{"compound": "N vacancy complexed with O near the interface of coherently strained Al₀.₂₅Ga₀.₇₅N on GaN(0001)", "system": "1.0 Å into the Al0.25Ga0.75N from interface 1, the Ga face, (0001), of GaN against Al0.25Ga0.75N", "method": "HISS", "remark": "one site in one model; shallow levels aren't counted", "stable charge across the gap of GaN [e]": 1}
{"compound": "GaN(0001) with 75 % Cl coverage relative to top-layer Ga", "system": "reaction Ga* + Cl* + HNMe2(g) → Ga(NMe2)* + HCl(g) at a top Ga atom (originally bonded to 3 N and 2 Cl), 1.05 nm² cell", "method": "r2SCAN+rVV10", "remark": "not checked against measurements; the polar slab has an unscreened field", "reaction energy of the ligand's uptake [eV]": 1.24}
{"compound": "Ta–O bond cleavage in TaO(OH)₂-OTaO(OH)₂ (Ta₂O₅ cluster model) by HO₂⁻ in aqueous solution with the anion's O–O bond left intact", "system": "3 further explicit waters, etchant at 1 mol/L, a path on which the metal first binds the new group", "method": "ωB97M-V/C-PCM//B3LYP-D4", "remark": "this method missed its lab check; no saddle was found, so a constrained structure stands in for it; includes the metal's uptake of water; the metal may hold too few waters; forms with a further bridge, which can be much lower, were left out", "Gibbs energy of the fifth transition state relative to the separated reactants (Ta-O breaks, 25 °C) [kJ/mol]": -156.0}
{"compound": "V at the Mo(110)/TiN(111) coincidence interface with Ti-terminated TiN", "system": "one solute atom per 0.98 nm², matched at 14:13 surface cells, rotated by 0.8°, TiN strained by 0.2% and -2.7%", "method": "r²SCAN", "remark": "not checked against measurements; an idealized interface, with no sites tried inside the TiN", "segregation energy from a substitutional site in bulk Mo (negative if bound) (most stable site) [eV]": 0.07}